Relaxed structures from a DFT study of N on O's site near the interface of amorphous SiO2 on amorphous InGaZnO4

They can include metastable forms and reference structures, such as a clean host or a free molecule. Learned potentials proposed many of the starting structures, and made any amorphous part.

A periodic cell (Ga40In40NO299Si70Zn40, net moment 1 μB), relaxed in HSE06:
490
Lattice="11 11 0 -11 11 0 0 0 26.3236" pbc="T T T"
O -6.235 10.326 -0.002
O 4.771 10.33 0.004
Si -1.692 10.082 0.087
Si 9.317 10.089 0.096
O -3.383 9.971 0.168
O 7.628 9.972 0.186
O -1.25 11.555 0.395
O 9.756 11.559 0.423
O -4.287 12.903 0.398
O 6.718 12.905 0.41
O 1.549 7.511 0.535
O 1.558 18.499 0.521
Zn -2.157 2.163 0.591
Zn 0.431 5.815 0.594
Zn -2.158 13.157 0.583
O -6.353 14.765 0.553
O 4.649 14.766 0.556
Zn 0.436 16.814 0.6
O 2.168 2.509 0.727
Ga -4.728 11.164 0.713
Ga 6.278 11.165 0.721
O 2.172 13.516 0.72
O -8.852 10.463 0.814
O 2.156 10.475 0.816
In -5.61 5.805 0.911
In 5.389 5.802 0.912
O -1.475 6.06 0.99
O -1.472 17.049 1.009
O -4.355 7.462 1.106
O 6.645 7.457 1.118
O -1.012 9.053 1.167
O -0.999 20.047 1.162
In -2.39 7.609 1.873
Ga 0.922 8.722 1.931
In -2.384 18.611 1.872
Ga 0.932 19.722 1.921
Zn 2.991 3.881 1.984
Zn 2.994 14.883 1.982
O -1.951 3.231 2.183
O 1.044 4.739 2.193
In -9.095 12.012 2.2
In 1.91 12.019 2.199
O -1.952 14.224 2.176
O 1.046 15.736 2.196
O -4.957 10.783 2.473
O 6.043 10.782 2.479
O 4.316 5.41 2.673
Zn -6.388 9.391 2.74
Zn 4.609 9.391 2.743
O 4.318 16.412 2.673
O -8.281 8.47 2.846
Ga -0.314 3.611 2.868
O 2.716 8.471 2.852
Ga -0.316 14.61 2.864
O -0.033 7.487 3.095
O -10.253 10.259 3.119
O 0.746 10.259 3.119
O -0.023 18.489 3.093
O -5.012 13.837 3.191
O 5.988 13.837 3.193
O 0.436 2.007 3.309
O 0.434 13.005 3.304
O -7.493 10.942 3.356
O 3.508 10.943 3.36
O -7.882 13.536 3.442
O 3.118 13.537 3.441
Zn -3.148 13.497 3.465
Zn 7.853 13.498 3.469
O -2.842 8.555 3.652
O 8.163 8.557 3.65
Zn 3.659 6.995 3.757
Ga -5.455 15.508 3.798
Ga 5.546 15.509 3.798
Zn 3.659 17.995 3.757
O -3.991 5.61 3.927
Zn 0.796 5.907 3.909
Zn -3.594 10.306 3.851
Zn 7.409 10.306 3.854
O -3.992 16.609 3.926
Zn 0.797 16.905 3.907
In -5.969 12.204 4.019
In 5.034 12.203 4.022
Ga -8.767 9.857 4.165
Ga 2.232 9.86 4.167
O -2.451 11.845 4.239
O 8.55 11.846 4.24
O -5.864 8.215 4.275
O 5.137 8.214 4.276
O -0.646 4.525 4.502
O -0.649 15.523 4.498
In -0.369 11.623 4.649
In -0.368 0.622 4.651
In -1.055 8.169 4.779
In -1.051 19.167 4.775
O 2.414 6.137 4.943
Zn -4.163 7.398 4.856
Zn 6.839 7.398 4.852
O 2.414 17.137 4.942
Ga -8.45 13.202 5.174
Ga 2.552 13.202 5.174
O -4.839 10.89 5.266
O 6.164 10.89 5.271
In -2.593 4.945 5.378
O -9.27 11.559 5.397
O 1.729 11.56 5.397
In -2.594 15.946 5.377
O -6.246 15.576 5.46
O 4.754 15.576 5.46
O -3.708 14.17 5.593
O 7.294 14.17 5.594
O -8.38 9.014 5.715
O 2.619 9.016 5.717
O -0.46 9.845 5.716
O -0.459 20.844 5.716
O -2.414 6.958 5.824
O -2.414 17.959 5.82
O -6.754 12.877 5.904
O 4.247 12.878 5.904
Zn -5.941 9.317 5.983
Zn 5.06 9.316 5.984
O 0.184 7.02 6.107
O 0.184 18.017 6.106
O -0.897 1.864 6.306
O 1.861 3.56 6.257
Zn -0.134 3.658 6.335
Ga 3.144 4.977 6.293
O -0.897 12.864 6.305
O 1.861 14.56 6.255
Zn -0.134 14.658 6.333
Ga 3.143 15.976 6.292
In -3.074 12.259 6.358
In 7.926 12.259 6.359
Ga 1.886 7.529 6.525
Ga 1.886 18.528 6.524
Ga -5.359 14.527 6.745
Ga 5.642 14.527 6.745
O -4.768 7.956 6.969
O 6.232 7.956 6.971
O -1.556 4.792 7.285
In -9.006 10.486 7.256
In 1.992 10.487 7.257
O -1.556 15.792 7.284
O 2.988 6.379 7.453
Ga -0.988 6.628 7.512
O -2.829 10.52 7.453
O 8.172 10.521 7.455
O 2.987 17.377 7.453
Ga -0.988 17.628 7.511
Zn -0.964 9.832 7.595
O -6.758 10.153 7.566
O 4.244 10.154 7.566
Ga -6.504 11.974 7.647
Ga 4.497 11.976 7.647
O -4.878 12.841 7.603
O 6.122 12.842 7.604
Zn -0.963 20.83 7.594
O -4.416 4.912 7.683
O -4.416 15.912 7.683
Ga -3.473 8.857 7.897
Ga 7.527 8.857 7.897
O -7.014 14.89 7.901
O 3.986 14.889 7.902
O 1.585 8.623 8.188
O -8.265 12.262 8.174
O 2.735 12.262 8.171
O 1.583 19.622 8.186
Zn -0.644 1.658 8.338
O -1.783 8.13 8.256
Zn -0.645 12.659 8.339
O -1.783 19.129 8.256
Zn -5.298 6.629 8.395
Zn 5.703 6.63 8.398
O -10.691 10.983 8.448
O -2.522 13.232 8.442
O 8.479 13.232 8.444
Ga 2.387 3.02 8.459
O 0.308 10.983 8.451
Ga 2.387 14.019 8.462
Ga -3.039 4.032 8.603
Ga -3.04 15.031 8.602
O 0.554 3.258 8.739
O 0.555 14.257 8.739
O 0.362 6.164 8.788
O 0.361 17.164 8.788
In 2.292 6.97 9.406
Ga -4.203 12.49 9.398
Ga 6.799 12.49 9.4
In 2.292 17.969 9.405
O -6.647 7.637 9.499
O 4.354 7.64 9.505
O -4.154 9.126 9.602
O 6.845 9.128 9.602
Ga -0.219 4.681 9.662
In -6.252 9.619 9.713
In 4.747 9.622 9.709
O -5.98 11.714 9.673
O 5.021 11.717 9.674
Ga -0.218 15.68 9.662
Zn -6.18 15.085 9.824
Zn 4.82 15.084 9.825
O -2.052 4.887 9.928
O -4.384 14.307 9.929
O 6.617 14.308 9.93
O -2.052 15.884 9.928
Zn 0.917 9.642 9.992
Zn 0.916 20.639 9.989
O -7.888 14.015 10.252
O 3.112 14.013 10.254
O -4.696 6.139 10.434
O -4.696 17.14 10.434
O 3.498 5.557 10.57
O 3.497 16.556 10.57
O -8.146 10.118 10.741
O 2.858 10.121 10.744
O -3.341 11.725 10.825
O 7.66 11.726 10.83
In -2.659 9.702 10.902
In 8.34 9.7 10.902
O -0.697 10.344 10.863
O 10.3 10.345 10.855
In -7.848 12.116 11
In 3.156 12.117 11.01
O 1.391 7.991 11.098
O 1.388 18.988 11.098
Ga -3.061 5.834 11.22
Ga -3.062 16.83 11.221
O 0.535 4.965 11.327
Ga -6.214 6.73 11.316
Ga 4.787 6.731 11.317
O 0.535 15.962 11.327
O -1.224 2.498 11.446
O -1.223 13.492 11.449
Zn 2.371 4.282 11.527
Zn 2.371 15.281 11.528
O -2.007 7.258 11.681
O -2.011 18.256 11.681
In -3.251 13.645 11.812
In 7.749 13.651 11.812
Ga -0.408 0.888 11.858
Ga -0.405 11.884 11.868
O 1.29 1.575 11.993
O 1.292 12.576 12.001
O -6.246 8.481 12.056
O 4.755 8.48 12.069
In 0.137 6.899 12.354
O -5.264 13.488 12.355
O 5.736 13.49 12.357
In 0.134 17.895 12.354
Zn -0.428 3.831 12.624
O -3.39 4.625 12.574
Zn -0.426 14.825 12.625
O -3.391 15.62 12.572
In -8.301 8.901 12.726
In 2.707 8.902 12.729
O -3.424 9.482 12.813
O 7.575 9.48 12.812
O 4.581 5.702 13.072
O -7.378 12.126 13.064
O 3.625 12.13 13.074
O 4.578 16.702 13.074
O 2.205 6.85 13.385
O -1.059 11.027 13.435
O 9.939 11.031 13.422
O 2.201 17.846 13.386
O 2.473 4.163 13.458
Zn -2.481 7.897 13.53
Ga -5.24 9.185 13.525
Ga 5.762 9.19 13.535
Si -5.87 12.531 13.542
Si 5.135 12.535 13.548
O 2.471 15.161 13.459
Zn -2.485 18.895 13.532
O -0.741 5.488 13.664
O -0.588 8.371 13.709
O -5.064 11.123 13.677
O 5.942 11.127 13.68
O -0.748 16.483 13.659
O -0.592 19.372 13.704
O -9.624 10.114 13.756
O 1.384 10.114 13.75
Zn -3.082 11.186 13.779
Zn 7.921 11.195 13.761
Si 3.134 5.615 13.895
In -5.025 15.219 13.888
In 5.975 15.222 13.89
Si 3.132 16.613 13.897
In 1.925 2.054 13.995
O -2.758 13.085 14.008
In 1.926 13.056 14.004
O 8.247 13.091 14.012
O -0.122 2.677 14.15
Si -0.143 9.859 14.156
O -0.126 13.671 14.155
Si -0.155 20.861 14.152
O -4.322 7.762 14.404
O 6.681 7.773 14.421
O -6.913 9.187 14.505
O 4.099 9.211 14.524
O -5.875 13.54 14.774
O 5.136 13.542 14.781
Si -1.513 2.538 14.979
Si -1.519 13.531 14.979
Si -1.223 5.445 15.204
Si -1.229 16.438 15.2
O -2.329 6.632 15.424
O -2.33 17.628 15.424
O -1.885 4.014 15.545
O -4.629 5.304 15.518
O 3.433 5.638 15.483
O -1.892 15.008 15.543
O -4.634 16.309 15.514
O 3.433 16.628 15.486
Si -3.975 6.727 15.621
Si -3.975 17.728 15.63
O -0.588 10.009 15.723
O -0.629 21.011 15.712
O -8.875 12.98 15.965
O 2.12 12.985 15.974
Si -6.934 9.646 16.072
Si 4.076 9.678 16.09
O 0.047 16.68 16.14
O -1.258 1.535 16.214
O 0.049 5.688 16.15
O -1.275 12.523 16.212
O -5.587 10.511 16.272
O 5.399 10.579 16.301
O -3.074 10.714 16.449
O -8.231 10.488 16.5
O 2.764 10.498 16.521
O 7.913 10.771 16.492
Si -1.473 10.983 16.652
Si 9.521 11 16.66
Si 3.61 5.115 17.009
O -4.336 7.395 17.043
O -6.585 14.736 17.049
Si 3.602 16.106 17.014
O 6.673 7.387 17.058
O -6.786 8.41 17.085
O 4.24 8.439 17.097
Si -8.498 11.973 17.13
Si 2.48 11.981 17.147
O 4.389 14.721 17.07
Si -4.462 11.131 17.22
Si 6.524 11.181 17.263
O -4.66 12.728 17.323
O 6.313 12.777 17.413
O 2.114 4.951 17.627
Si 0.602 5.518 17.642
O 2.104 15.962 17.632
Si 0.588 16.519 17.637
Si -5.728 7.478 17.867
Si 5.281 7.489 17.88
Si -5.991 13.499 17.874
Si 4.96 13.515 17.947
O 4.475 6.1 17.966
O -7.163 12.388 17.967
O 3.79 12.404 18.018
O 4.479 17.085 17.966
O -1.073 10.758 18.189
O 9.96 10.759 18.184
O -9.682 11.903 18.227
O 1.275 11.906 18.22
O 0.595 7.005 18.289
O 0.567 18.006 18.284
O -0.38 4.558 18.504
O -0.397 15.558 18.494
O -4.511 10.52 18.718
O 6.485 10.533 18.744
Si -0.039 0.704 19.044
Si -0.078 11.713 19.045
O -0.869 2.072 19.27
O -5.258 8.07 19.31
O 5.742 8.078 19.326
O -0.91 13.081 19.264
O 5.346 14.084 19.421
N -5.51 14.219 19.351
O 2.614 8.107 19.633
O 2.601 19.112 19.599
Si 1.163 7.397 19.733
Si 1.158 18.386 19.721
Si -0.632 3.578 19.761
Si -0.655 14.584 19.755
Si -5.123 9.593 19.884
Si 5.874 9.601 19.903
O -6.647 9.959 20.31
O 4.351 9.972 20.327
O 3.127 4.048 20.48
O 0.175 8.426 20.489
O -10.706 11.034 20.465
O 0.256 11.058 20.472
O 3.118 14.996 20.453
O 0.177 19.401 20.506
O 1.326 6.05 20.595
O 1.354 17.031 20.564
O 0.665 3.533 20.709
O -1.88 4.089 20.681
O 0.651 14.524 20.692
Si 4.7 14.841 20.672
Si -6.285 14.909 20.685
O -1.885 15.109 20.687
O 5.233 5.429 20.909
Si -7.66 8.829 20.853
Si 3.332 8.855 20.881
O 5.257 16.353 20.865
Si 1.771 4.602 21.121
Si 1.774 15.579 21.097
O -4.271 9.768 21.236
Si 0.607 9.749 21.329
O 6.726 9.763 21.256
Si 0.625 20.727 21.333
O -6.941 7.663 21.732
O -8.803 9.588 21.705
O 2.179 9.63 21.701
O 4.042 7.717 21.803
O -6.004 14.008 21.997
O 4.969 14.004 22.025
Si -5.986 6.405 22.063
Si 4.995 6.454 22.123
Si -2.174 3.962 22.265
Si -2.174 14.975 22.27
O -4.522 6.953 22.415
O 6.462 6.988 22.482
O -3.439 14.025 22.544
O 7.544 14.034 22.529
O 1.904 4.752 22.716
O -0.169 9.813 22.723
O 1.917 15.735 22.691
O -0.154 20.814 22.723
O -2.1 8.037 22.828
Si -4.239 10.36 22.76
Si 6.771 10.367 22.773
O -2.093 19.046 22.841
O -4.915 11.827 22.85
O 6.089 11.83 22.863
O -0.846 3.426 23.009
O -2.455 5.413 22.982
Si -4.874 13.424 22.985
Si 6.117 13.426 22.993
O -0.838 14.45 23.009
O -2.472 16.421 22.987
O -2.66 10.601 23.075
O 8.354 10.613 23.068
Si -3.142 6.876 23.202
Si -3.136 17.89 23.228
O 4.366 16.577 23.325
O 4.352 5.595 23.366
Si -1.567 9.469 23.399
Si 9.444 9.481 23.401
O -4.895 9.363 23.822
Si 2.903 5.084 23.921
O 6.125 9.382 23.852
Si 2.918 16.077 23.893
O -5.224 13.876 24.505
O 5.787 13.879 24.516
Si -0.441 3.46 24.579
Si -0.433 14.47 24.578
O 2.363 17.362 24.723
O 0.726 2.378 24.837
O 2.956 3.713 24.796
O 2.346 6.362 24.758
O -3.415 6.915 24.809
O 0.735 13.386 24.829
O 2.967 14.716 24.785
O -3.384 17.929 24.838
O -1.321 9.409 24.985
O -1.31 20.436 24.987
O -8.174 9.1 25.074
O 2.828 9.104 25.083
O -8.027 11.939 25.105
O 2.982 11.943 25.102
O -0.12 4.95 25.174
O -0.113 15.958 25.179
O -1.872 3.193 25.329
O -1.863 14.197 25.329
Si 2.238 2.381 25.432
Si 2.247 13.387 25.426
In -2.304 5.28 25.641
In -4.812 8.455 25.615
In 6.196 8.458 25.633
Si 2.747 7.601 25.725
In -2.299 16.277 25.656
Si 2.751 18.592 25.706
Si -7.84 10.496 25.878
Si 3.167 10.504 25.881
Si -5.055 14.218 26.075
Si 5.951 14.219 26.086
O -6.696 7.292 26.179
O 4.301 7.298 26.195
O -4.129 4.561 26.308
O -4.135 15.561 26.294

A periodic cell (Ga40In40NO299Si70Zn40, charge -1), relaxed in HSE06:
490
Lattice="11 11 0 -11 11 0 0 0 26.3236" pbc="T T T"
O 4.765 10.33 0.01
Si -1.689 10.091 0.08
Si 9.318 10.091 0.095
O -3.379 9.975 0.17
O 7.629 9.971 0.183
O -1.243 11.558 0.412
O 9.754 11.56 0.431
O 6.718 12.905 0.411
O 1.548 7.513 0.534
O -4.273 12.907 0.466
O 1.559 18.498 0.52
Zn -2.154 2.166 0.588
Zn 0.433 5.818 0.586
Zn -2.157 13.158 0.601
O -6.344 14.761 0.588
O 4.653 14.769 0.555
Zn 0.429 16.811 0.589
O 2.172 2.506 0.728
Ga -4.724 11.162 0.722
Ga 6.279 11.163 0.716
O 2.175 13.516 0.718
O -8.845 10.458 0.817
O 2.149 10.473 0.815
In -5.606 5.811 0.904
In 5.387 5.806 0.91
O -1.478 6.063 0.984
O -1.477 17.055 0.989
O -4.358 7.472 1.095
O 6.634 7.469 1.12
O -1.006 9.052 1.151
O -0.999 20.048 1.161
In -2.393 7.618 1.856
Ga 0.925 8.726 1.922
In -2.393 18.613 1.855
Ga 0.934 19.722 1.916
Zn 3.002 3.877 1.978
Zn 2.997 14.884 1.977
O -1.951 3.233 2.183
O 1.045 4.739 2.189
In -9.092 12.011 2.198
In 1.91 12.019 2.196
O -1.95 14.228 2.193
O 1.046 15.737 2.192
O -4.959 10.77 2.48
O 6.045 10.783 2.478
O 4.318 5.418 2.679
Zn -6.389 9.385 2.743
Zn 4.611 9.39 2.735
O 4.321 16.414 2.668
O -8.274 8.468 2.847
Ga -0.311 3.611 2.864
O 2.722 8.473 2.851
Ga -0.311 14.611 2.87
O -0.025 7.492 3.093
O -10.251 10.256 3.117
O 0.747 10.26 3.119
O -0.015 18.488 3.09
O -5.015 13.834 3.206
O 5.988 13.835 3.193
O 0.434 2.003 3.305
O 0.44 13.006 3.309
O -7.493 10.941 3.36
O 3.509 10.944 3.357
O -7.884 13.536 3.445
O 3.12 13.54 3.44
Zn -3.149 13.499 3.475
Zn 7.854 13.497 3.465
O -2.837 8.555 3.643
O 8.164 8.554 3.641
Zn 3.66 6.998 3.76
Zn 7.411 10.304 3.85
Ga -5.457 15.509 3.798
Ga 5.545 15.507 3.794
Zn 3.662 17.992 3.759
O -3.991 5.606 3.923
Zn 0.802 5.907 3.899
Zn -3.59 10.305 3.853
O -3.992 16.607 3.929
Zn 0.802 16.905 3.903
In -5.968 12.198 4.026
In 5.036 12.2 4.021
Ga -8.767 9.855 4.165
Ga 2.234 9.859 4.166
O -2.449 11.844 4.242
O 8.549 11.846 4.238
O -5.86 8.211 4.284
O 5.139 8.219 4.279
O -0.642 4.523 4.5
O -0.642 15.526 4.503
In -0.369 0.622 4.648
In -0.367 11.621 4.649
Zn -4.157 7.397 4.85
Zn 6.84 7.398 4.847
In -1.053 8.167 4.773
In -1.051 19.164 4.766
O 2.415 6.136 4.943
O 2.417 17.133 4.941
Ga -8.449 13.199 5.176
Ga 2.552 13.2 5.171
O -4.833 10.887 5.272
O 6.169 10.89 5.27
In -2.59 4.943 5.372
O -9.274 11.557 5.399
O 1.731 11.557 5.397
In -2.592 15.946 5.38
O -6.245 15.572 5.462
O 4.755 15.573 5.458
O -3.701 14.169 5.596
O 7.294 14.169 5.593
O -8.385 9.012 5.714
O 2.614 9.014 5.716
O -0.466 9.843 5.716
O -0.471 20.843 5.709
O -2.416 6.956 5.813
O -2.415 17.961 5.816
O -6.758 12.868 5.907
O 4.247 12.874 5.903
Zn -5.93 9.314 5.992
Zn 5.066 9.316 5.987
O 0.182 7.018 6.105
O 0.183 18.018 6.103
O -0.898 1.864 6.304
O 1.863 3.558 6.261
Zn -0.133 3.657 6.336
Ga 3.146 4.976 6.294
O -0.89 12.861 6.306
O 1.863 14.557 6.255
Zn -0.133 14.656 6.336
Ga 3.145 15.974 6.292
In -3.069 12.257 6.362
In 7.926 12.257 6.358
Ga 1.884 7.527 6.526
Ga 1.884 18.526 6.524
Ga -5.354 14.529 6.748
Ga 5.644 14.527 6.744
O -4.761 7.959 6.983
O 6.233 7.956 6.976
O -1.556 4.793 7.281
In -9.002 10.483 7.258
In 1.992 10.484 7.26
O -1.551 15.795 7.283
O 2.987 6.378 7.454
Ga -0.985 6.625 7.512
O -2.829 10.521 7.464
O 8.172 10.523 7.46
O 2.984 17.375 7.452
Ga -0.985 17.628 7.51
Zn -0.964 9.829 7.597
O -6.759 10.149 7.567
O 4.242 10.153 7.565
Ga 4.496 11.974 7.649
O -4.877 12.841 7.599
O 6.122 12.842 7.603
Zn -0.962 20.829 7.59
O -4.416 4.912 7.681
Ga -6.503 11.97 7.653
O -4.409 15.918 7.677
Ga -3.47 8.859 7.918
Ga 7.528 8.858 7.901
O -7.01 14.89 7.899
O 3.986 14.888 7.901
O 1.582 8.62 8.189
O -8.267 12.262 8.175
O 2.733 12.262 8.17
O 1.579 19.619 8.184
Zn -0.646 1.656 8.339
O -1.78 8.125 8.254
Zn -0.644 12.655 8.344
O -1.782 19.129 8.254
Zn -5.294 6.629 8.399
Zn 5.707 6.629 8.405
O -10.691 10.982 8.444
O -2.518 13.234 8.436
O 8.478 13.234 8.443
Ga 2.386 3.022 8.453
O 0.308 10.979 8.455
Ga 2.387 14.019 8.461
Ga -3.04 4.034 8.604
Ga -3.041 15.031 8.607
O 0.551 3.258 8.735
O 0.555 14.258 8.739
O 0.365 6.159 8.785
O 0.364 17.163 8.786
In 2.293 6.97 9.408
Ga -4.202 12.492 9.395
Ga 6.797 12.493 9.4
In 2.292 17.971 9.406
O -6.649 7.637 9.497
O 4.354 7.639 9.506
O -4.147 9.121 9.625
O 6.846 9.13 9.605
Ga -0.22 4.68 9.664
In -6.246 9.616 9.727
In 4.747 9.62 9.716
O -5.98 11.712 9.663
O 5.02 11.716 9.671
Ga -0.22 15.681 9.661
Zn -6.178 15.076 9.835
Zn 4.819 15.085 9.829
O -2.053 4.895 9.924
O -4.381 14.309 9.92
O 6.615 14.309 9.928
O -2.051 15.888 9.925
Zn 0.913 9.642 10.003
Zn 0.912 20.64 9.991
O -7.893 14.017 10.245
O 3.11 14.012 10.254
O -4.699 6.137 10.432
O -4.698 17.136 10.439
O 3.497 5.555 10.567
O 3.496 16.555 10.57
O -8.152 10.117 10.732
O 2.856 10.119 10.742
O -3.339 11.719 10.809
O 7.656 11.731 10.83
In -2.664 9.707 10.945
In 8.338 9.709 10.907
O -0.698 10.343 10.876
O 10.298 10.353 10.851
In -7.862 12.116 10.989
In 3.146 12.115 11.011
O 1.392 7.987 11.102
O 1.386 18.988 11.096
Ga -3.062 5.839 11.222
Ga -3.066 16.814 11.229
O 0.534 4.968 11.325
Ga -6.215 6.73 11.318
Ga 4.785 6.724 11.327
O 0.531 15.961 11.327
O -1.228 2.504 11.439
Zn 2.371 4.281 11.527
O -1.234 13.488 11.455
Zn 2.366 15.281 11.527
O -2.012 7.265 11.688
O -2.015 18.242 11.687
In -3.261 13.611 11.837
In 7.748 13.653 11.816
Ga -0.41 0.895 11.861
Ga -0.416 11.883 11.887
O 1.284 1.588 11.99
O -6.239 8.488 12.042
O 1.284 12.576 12.001
O 4.753 8.478 12.069
O -5.286 13.463 12.302
In 0.141 6.898 12.365
O 5.732 13.492 12.354
In 0.132 17.897 12.356
Zn -0.417 3.829 12.625
O -3.396 4.628 12.571
Zn -0.443 14.831 12.623
O -3.399 15.598 12.573
In -8.299 8.908 12.73
In 2.708 8.893 12.742
O 7.573 9.481 12.813
O -3.411 9.486 12.862
O -7.393 12.099 13.045
O 4.576 5.698 13.068
O 3.62 12.132 13.07
O 4.575 16.704 13.073
O 2.207 6.843 13.396
O 9.928 11.032 13.416
O 2.199 17.846 13.383
O 2.463 4.16 13.452
Zn -2.48 7.885 13.55
Ga -5.241 9.183 13.53
Ga 5.76 9.188 13.538
O -1.065 11.025 13.451
Si -5.884 12.524 13.504
Si 5.13 12.535 13.545
O 2.47 15.162 13.457
Zn -2.488 18.892 13.533
O -0.744 5.487 13.664
O -0.584 8.37 13.718
O -9.635 10.118 13.741
O 1.383 10.115 13.746
O -5.072 11.123 13.656
O 5.937 11.127 13.674
O -0.747 16.487 13.664
O -0.597 19.375 13.699
Zn 7.915 11.194 13.771
Si 3.135 5.603 13.909
Zn -3.099 11.164 13.922
In -5.034 15.218 13.901
In 5.971 15.221 13.891
Si 3.129 16.614 13.898
In 1.935 2.052 14.006
O -2.763 13.079 14.024
In 1.919 13.059 14.001
O 8.24 13.093 14.008
O -0.128 2.669 14.142
O -0.132 13.678 14.149
Si -0.162 20.865 14.149
Si -0.143 9.859 14.163
O -4.343 7.734 14.392
O 6.681 7.775 14.42
O -6.92 9.175 14.489
O 4.098 9.207 14.526
O -5.908 13.548 14.72
O 5.13 13.541 14.778
Si -1.515 2.539 14.975
Si -1.52 13.539 14.985
Si -1.224 5.445 15.206
Si -1.23 16.445 15.205
O -2.337 6.631 15.415
O -2.325 17.64 15.425
O -1.889 4.015 15.54
O -4.628 5.288 15.526
O 3.45 5.603 15.486
O -1.894 15.016 15.543
O -4.617 16.311 15.509
O 3.427 16.624 15.486
Si -3.987 6.717 15.62
Si -3.973 17.733 15.635
O -0.578 10.012 15.732
O -0.639 21.012 15.706
O -8.907 12.979 15.97
O 2.121 12.984 15.968
Si -6.935 9.652 16.058
Si 4.076 9.671 16.096
O 0.045 16.68 16.148
O -1.267 1.536 16.209
O 0.045 5.69 16.152
O -5.565 10.48 16.23
O -1.251 12.533 16.214
O 5.397 10.58 16.295
O -3.076 10.745 16.372
O -8.229 10.499 16.464
O 2.762 10.495 16.515
O 7.91 10.773 16.497
Si -1.478 10.994 16.643
Si 9.52 11.003 16.663
Si 3.635 5.052 17.02
O -4.344 7.392 17.036
O -6.592 14.675 17.049
Si 3.596 16.109 17.017
O 6.671 7.396 17.057
O -6.799 8.409 17.068
O 4.242 8.44 17.105
Si -8.461 11.985 17.132
Si 2.468 11.975 17.141
O 4.38 14.721 17.074
Si -4.475 11.169 17.183
Si 6.518 11.177 17.266
O -4.664 12.746 17.259
O 6.299 12.772 17.417
O 2.119 4.939 17.615
Si 0.618 5.511 17.64
O 2.097 15.961 17.636
Si 0.58 16.514 17.648
O 4.477 6.086 17.95
Si -5.737 7.49 17.861
Si 5.275 7.47 17.883
O -7.128 12.358 17.942
Si 4.946 13.511 17.95
O 3.772 12.404 18.021
Si -5.945 13.518 18.019
O 4.473 17.091 17.963
O -1.109 10.764 18.186
O 9.967 10.767 18.183
O -9.663 11.886 18.221
O 1.249 11.896 18.196
O 0.604 6.999 18.286
O 0.56 18.002 18.291
O -0.371 4.557 18.503
O -0.405 15.555 18.505
O -4.489 10.502 18.663
O 6.472 10.527 18.744
Si -0.018 0.707 19.037
Si -0.095 11.706 19.039
O -0.847 2.075 19.268
O -5.268 8.086 19.299
O 5.741 8.069 19.325
O -0.912 13.077 19.276
O 5.333 14.08 19.423
N -5.466 14.014 19.484
O 2.614 8.103 19.631
O 2.6 19.114 19.591
Si 1.17 7.377 19.735
Si 1.161 18.388 19.724
Si -0.605 3.58 19.766
Si -0.675 14.582 19.768
Si -5.123 9.625 19.85
Si 5.868 9.588 19.904
O -6.651 9.973 20.28
O 4.349 9.959 20.34
O 3.156 4.048 20.464
O 0.175 8.407 20.489
O -10.707 11.033 20.464
O 0.267 11.038 20.453
O 3.107 14.983 20.463
O 0.18 19.399 20.511
O 1.331 6.036 20.597
Si -6.228 14.819 20.644
O 1.364 17.033 20.567
O 0.681 3.533 20.722
O -1.866 4.088 20.677
O 0.636 14.53 20.701
Si 4.691 14.842 20.672
O -1.898 15.109 20.703
Si -7.652 8.844 20.834
O 5.25 5.387 20.924
Si 3.336 8.831 20.888
O 5.24 16.358 20.852
Si 1.821 4.588 21.11
Si 1.764 15.577 21.102
O -4.28 9.79 21.213
Si 0.609 9.733 21.32
O 6.731 9.763 21.251
Si 0.631 20.73 21.331
O -6.936 7.678 21.721
O -8.796 9.592 21.697
O 2.178 9.608 21.708
O 4.05 7.692 21.797
O 4.973 14.015 22.029
Si -5.992 6.414 22.051
Si 5.009 6.418 22.106
O -6.093 14.113 22.143
Si -2.161 3.973 22.259
Si -2.207 14.961 22.282
O -4.522 6.944 22.405
O 6.469 7.002 22.469
O 7.548 14.055 22.53
O -3.473 14.03 22.576
O 1.935 4.753 22.713
O -0.179 9.824 22.707
Si -4.257 10.388 22.735
O 1.906 15.733 22.697
O -0.146 20.811 22.724
O -2.111 8.054 22.822
Si 6.775 10.37 22.765
O -4.948 11.841 22.84
O 6.107 11.841 22.847
O -2.083 19.037 22.851
O -0.843 3.429 23.01
O -2.441 5.426 22.978
Si -4.93 13.444 22.997
Si 6.127 13.435 22.988
O -0.864 14.433 23.015
O -2.475 16.413 23.018
O -2.674 10.621 23.056
O 8.359 10.606 23.065
Si -3.142 6.884 23.192
Si -3.143 17.888 23.224
O 4.357 16.585 23.313
O 4.379 5.636 23.413
Si -1.581 9.491 23.382
Si 9.452 9.476 23.399
O -4.891 9.371 23.802
Si 2.933 5.083 23.915
O 6.117 9.406 23.855
Si 2.915 16.079 23.889
O 5.792 13.877 24.515
Si -0.436 3.465 24.577
O -5.207 13.82 24.564
Si -0.438 14.464 24.577
O 2.361 17.362 24.725
O 0.733 2.386 24.841
O 2.97 3.72 24.813
O 2.343 6.348 24.77
O -3.418 6.919 24.801
O 0.737 13.385 24.826
O 2.97 14.717 24.783
O -3.397 17.938 24.838
O -1.329 9.437 24.969
O -1.302 20.443 24.987
O -8.173 9.101 25.074
O 2.826 9.102 25.083
O -8.028 11.938 25.108
O 2.98 11.941 25.103
O -0.125 4.958 25.172
O -0.112 15.955 25.169
O -1.867 3.195 25.329
O -1.857 14.195 25.35
Si 2.248 2.388 25.43
Si 2.248 13.388 25.422
In -2.302 5.286 25.628
In -4.811 8.468 25.595
In 6.186 8.453 25.619
In -2.306 16.275 25.633
Si 2.745 7.594 25.719
Si 2.751 18.593 25.704
Si -7.836 10.498 25.877
Si 3.164 10.5 25.88
Si -5.045 14.208 26.11
Si 5.955 14.221 26.084
O -6.695 7.294 26.174
O 4.298 7.304 26.201
O -4.124 4.563 26.305
O -6.229 10.329 26.318
O -4.13 15.561 26.315
